Computed values

KSbS$_2$ (P2$_1$/c, #14), (110) slab; r2SCAN+rVV10; surface energy 0.29 J m-2
ZrNi$_4$Zn (F$\bar{4}$3m, #216), (311) slab, ISPIN = 1; DFT-r2SCAN; surface energy 2.24 J m-2